Simulation summary

## Ga4SiGeO2 (C2)
GAM results
remark: doubtful: it includes the strain energy of another functional's geometry
alloy formation enthalpy from the I-42d parent compounds Ga2SiO and Ga2GeO: 2.459 meV atom⁻¹